Calculated properties

[HSE06 on r²SCAN geometries] amorphous multicomponent oxide with In, Ga and Zn cations in a mole ratio of 5:1:3, Zn atom (bonded to 4 O; 3.56 Å from the defect) at interstitial H (charge +1; as a hydroxyl; nearest metals Ga at 2.4 Å, Zn at 2.5 Å, Zn at 2.6 Å, Zn at 3.1 Å and Ga at 3.2 Å) (remark: such values missed their lab check; a learned potential made the glass; includes a lasting rearrangement of the glass): nuclear quadrupole coupling constant C_Q of ⁶⁷Zn = 42.9 MHz
[LAK on r²SCAN geometries] a-InGaZnO₄ (cooling rate 270 K/ps), Zn atom (bonded to 4 O; 3.42 Å from the defect) at interstitial H (charge +1; as a hydroxyl; nearest metals Zn at 2.3 Å, In at 2.6 Å, Ga at 2.6 Å, Zn at 2.7 Å and In at 3.0 Å) (remark: such values missed their lab check; a learned potential made the glass): nuclear quadrupole coupling constant C_Q of ⁶⁷Zn = -22.7 MHz
[HSE06 on r²SCAN geometries] amorphous In-Ga-Zn oxide (In:Ga:Zn = 3:1:2), Zn atom (bonded to 4 O; 2.86 Å from the defect) at an O vacancy (charge +2; the missing O was bonded to 1 In and 2 Zn; nearest metals Zn at 2.2 Å, In at 2.6 Å, Zn at 2.9 Å, Zn at 3.2 Å and In at 3.2 Å) (remark: such values missed their lab check; a learned potential made the glass): nuclear quadrupole coupling constant C_Q of ⁶⁷Zn = -22.2 MHz
[HSE06 on r²SCAN geometries] amorphous multicomponent oxide with In, Ga and Zn cations in a mole ratio of 1:1:4, Zn atom (bonded to 4 O; 3.99 Å from the defect) at interstitial H (charge -1; as H on metal; nearest metals Zn at 1.6 Å, Zn at 1.8 Å, In at 2.9 Å, Zn at 3.0 Å and In at 3.3 Å) (remark: such values missed their lab check; a learned potential made the glass; usually not the lowest form at this charge): nuclear quadrupole coupling constant C_Q of ⁶⁷Zn = 22.9 MHz
[LAK on r²SCAN geometries] amorphous In-Ga-Zn oxide (In:Ga:Zn = 1:1:2), Zn atom (bonded to 5 O; 3.86 Å from the defect) at an O vacancy holding one H (charge -1; as H on metal; the missing O was bonded to 1 In, 1 Ga and 2 Zn; nearest metals Zn at 2.0 Å, Ga at 2.0 Å, In at 2.1 Å, Zn at 2.3 Å and Zn at 3.4 Å) (remark: such values missed their lab check; a learned potential made the glass; it may ionize in a larger cell; metals trap two of the electrons, and in HSE06 such forms are almost never as stable as charge +1; the sign means little, as η is near 1): nuclear quadrupole coupling constant C_Q of ⁶⁷Zn = 22.7 MHz
[LAK on r²SCAN geometries] a-In-Zn-O (cation ratio In:Zn = 1:3), Zn atom (bonded to 4 O; to 5 O without the defect; 2.39 Å from the defect) at an O vacancy holding one H (charge -1; as H on metal; the missing O was bonded to 2 In and 2 Zn; nearest metals Zn at 1.8 Å, In at 2.0 Å, In at 2.3 Å, Zn at 2.4 Å and Zn at 3.3 Å) (remark: such values missed their lab check; a learned potential made the glass; it may ionize in a larger cell; metals trap two of the electrons, and in HSE06 such forms are almost never as stable as charge +1): nuclear quadrupole coupling constant C_Q of ⁶⁷Zn = -25.8 MHz
[HSE06 on r²SCAN geometries] amorphous Ga-Zn oxide (Ga:Zn = 1:5), Zn atom (bonded to 4 O; 2.45 Å from the defect) at interstitial H (charge +1; as a hydroxyl; nearest metals Zn at 2.4 Å, Zn at 2.6 Å, Zn at 2.6 Å, Zn at 2.6 Å and Zn at 2.7 Å) (remark: such values missed their lab check; a learned potential made the glass): nuclear quadrupole coupling constant C_Q of ⁶⁷Zn = -11.6 MHz
[HSE06 on r²SCAN geometries] a-In-Zn-O (cation ratio In:Zn = 1:5), Zn atom (bonded to 4 O; to 5 O without the defect; 2.69 Å from the defect) at interstitial H (charge +1; as a hydroxyl; nearest metals Zn at 2.4 Å, Zn at 2.4 Å, Zn at 2.6 Å, Zn at 2.7 Å and Zn at 2.7 Å) (remark: such values missed their lab check; a learned potential made the glass): nuclear quadrupole coupling constant C_Q of ⁶⁷Zn = 23.9 MHz